Simulation summary

Task: estimate the r2SCAN+D3(BJ) result for SrO2 in Cmcm, #63 (biaxially strained by +2% in the (001) plane, cell otherwise fixed).
Answer: static permittivity 6.8

Task: estimate the r2SCAN+D3(BJ)-ATM result for Ca2In4SO7 in R3m, #160.
Answer: static permittivity 11.2

Q: What does DFT (r2SCAN) give for Ca3PbS4 in P4/mmm (at 4 GPa)?
A: The static permittivity is 18.0.

As measured, unstrained Nb2O5 (amorphous) has a static permittivity of 40.
Q: What does DFT (PBEsol) give for Nb2O5 in C2/m, #12 (+1.6% strain along [100], no Poisson relaxation)?
A: The static permittivity is 35.6.